Simulation summary

PBEsol + Boltzmann transport with a constant mean free path predicts that NiAs-type NbS (relaxed using the r2SCAN functional) (remark: not checked against measurements; the lattice has imaginary phonons at 295 K in one or more functionals) has a transverse ordinary magnetoresistance Δρ/ρ0 (three-axis mean, B × mean free path = 100 T·nm) of 1.3 %, a transverse ordinary magnetoresistance Δρ/ρ0 (three-axis mean, B × mean free path = 1000 T·nm) of 31 %, an orbital LMR at B × MFP = 100 T nm (mean of three axes) of 0.52 % and an orbital LMR at B × MFP = 1000 T nm (mean of three axes) of 13 %.

ωB97M-V//ωB97X-D3(BJ) gives the gas-phase dissociation SiMe2(NHMe)⁻ → SiMe2⁻ + NHMe (remark: not checked against measurements) a dissociation energy at 0 K of 3.54 eV.